Computed values

Task: estimate the r²SCAN result for an O atom (neighbours Ga at 1.82 Å (which has 3 O), Ga at 1.84 Å (4 O), Zn at 1.99 Å (4 O); 3.09 Å from the defect) at an O vacancy (charge +1; the missing O was bonded to 1 In, 1 Ga and 2 Zn; nearest metals Ga at 1.9 Å, Zn at 2.0 Å, In at 2.5 Å, Zn at 2.6 Å and Zn at 3.3 Å) in InGaZnO<sub>4</sub> in the amorphous state (remark: not checked against measurements; a learned potential made the glass; it may ionize in a larger cell; this form is never the stable one in HSE06).
Answer: isotropic ¹⁷O hyperfine coupling -38.7 MHz, principal ¹⁷O hyperfine value (smallest in size) -31.8 MHz, principal ¹⁷O hyperfine value (middle in size) -32.2 MHz and principal ¹⁷O hyperfine value (largest in size) -52.1 MHz